DFT results

Calculations on orthorhombic PtRh2 (Pnma) (element: Pt) with PBEsol, harmonic yield a one-dimensional root mean square displacement of platinum atoms at 298 K (PBEsol) of 0.054 Å.
Calculations on PtCoO2 delafossite (element: Pt) with PBEsol, harmonic yield a one-dimensional root mean square displacement of platinum atoms at 298 K (PBEsol) of 0.053 Å.